At the PBEsol level, hexagonal Nb2Co12P7 [P-6] shows a lattice parameter a of 8.730 Å and a c-axis lattice parameter of 3.483 Å.

At the r²SCAN level, tetragonal LaY4Al5 [P4/mmm] shows a lattice parameter a of 3.646 Å, a c-axis lattice parameter of 18.23 Å, a density ρ of 4.314 g/cm^3, an average nearest-neighbor distance of 3.136 Å and a shortest interatomic distance of 3.103 Å.